DFT results

## LaLuO2Bi2S4 in Imma
r2SCAN+D3(BJ) results
mean bond length at the La site for 4-fold coordination: 2.393 Å